Simulation summary

Q: What does DFT (PBEsol) give for Sn2Pb2S3Te (Pmm2) (under uniaxial strain of -3.6% in the [100] direction)?
A: The energy relative to the unstrained structure is 6.446 meV per atom and the uniaxial stress (tension positive) is -2.080 GPa.